Simulation summary

revTPSS predicts that a neutral Fr interstitial in Fr2WF6 (Fm-3m) (36-atom cell, from the pure elements) (remark: doubtful: it includes the strain energy of another functional's geometry) has a defect formation enthalpy ΔHf of 0.48 eV.
DFT-HSE06 gives a C-on-O substitution in hafnon (HfO4Si) (on 1 of 24 sublattice sites) a calculated energy gap between occupied and unoccupied states of 2.805 eV, a cell spin magnetic moment of 2 μ_B and a max. atomic spin moment ms of 0.771 μ_B.
DFT-PBEsol predicts that orthorhombic cesium palladium chloride (CsPdCl3) (Ibam) has an E_f of -1.18 eV per atom.
PBEsol+DMFT gives a (010) film of MnIr5 (about 11 Å thick, with Rh for the outermost Ir) a maximum long-time d-shell magnetic moment in the paramagnetic phase of 2.332 μ_B and a maximum short-time (τ = 0) d-shell moment of 2.919 μ_B.
DFT-r2SCAN gives a Zn-on-Ag substitution in monoclinic AgAuC4N4 (P2/c) (on 1 of 4 sublattice sites) a unit cell dimension a of 5.897 Å, a b of 5.345 Å, a lattice parameter c of 12.94 Å, an average distance from the dopant site to its 4 nearest neighbors of 1.955 Å and a relative change in volume per atom of -1.834 %.
MS0 gives a (11-20)-oriented surface of rhombohedral Pb2STe (R3m) (t_film = 6.4 Å) an EA of 3.47 eV.
r2SCAN+D3(BJ) predicts that a Ti-on-Zn substitution (site 4 of 4) in 8H-SZn (P63mc) (on 1 of 24 sublattice sites) (remark: doubtful) has a calculated largest gap near EF of 1.843 eV. Experimentally, undoped SZn (8H, P63mc) has a band gap of 3.83 eV.
HISS predicts that the (110) surface of SrCa4S5 (C2/m) (11.4 Å film) has an ionisation energy of 5.49 eV.
DFT-HSE06 gives a (100)-oriented surface of orthorhombic Ca-La-Ir compound Ca2LaIr (Pnma) (t_film = 7.5 Å) an electronic density of states near the Fermi level (within about 0.2 eV) of 0.688 states/eV per atom.
r2SCAN+D3(BJ)+SOC gives a neutral vacant Na site in rhombohedral potassium sodium silver phosphide (KNa2Ag3P2) (R-3m) (32 atoms per supercell, pure elements as reference) a defect formation enthalpy ΔHf of 2.06 eV.
DFT-r2SCAN gives Mo2Pt4Ni3 (C2/m) an E_f of -0.25 eV per atom.
r2SCAN+D4 predicts that a P-on-Se substitution (site 2 of 5) in trigonal Al4Ga4Se5Te3 (P3m1) (on 1 of 20 sublattice sites) (remark: doubtful: the moment doesn't fit the electron count, so bands are partly filled on this k-mesh) has a cell spin magnetic moment of 0.778 μ_B and a max. atomic spin moment ms of 0.158 μ_B.